crystal; space group; system; functional; result
CaHo2Zn3; P4/mmm; -; DFT-r2SCAN; "resistivity at 300 K of a square wire 8 nm wide in r2SCAN, with any correction for spin-orbit coupling 50.2 μΩ cm; Drude lifetime of the electrons at 300 K in r2SCAN, with any correction for spin-orbit coupling 7.1 fs; phonon-limited resistivity at 77 K by Ziman's formula in r2SCAN, with any correction for spin-orbit coupling 8.68 μΩ cm; plasma energy in r2SCAN, with any correction for spin-orbit coupling 4.02 eV; rise of the phonon-limited resistivity with temperature at 300 K in r2SCAN, with any correction for spin-orbit coupling 0.346 % per K; ratio of the highest to the lowest resistivity by direction in r2SCAN, with any correction for spin-orbit coupling 1.31"
SrLaMnSbO6; Pc; (1 1 -3)-oriented surface; DFT-r2SCAN; surface energy 0.95 J/m²